At the MACE-MPA-0 (machine-learned potential) level, PbZnSSe (space group R3m) shows a c11 of 51.60 GPa, a c12 of 27.07 GPa, a c13 of 22.03 GPa, a c33 of 57.38 GPa and a c44 of -7.94 GPa.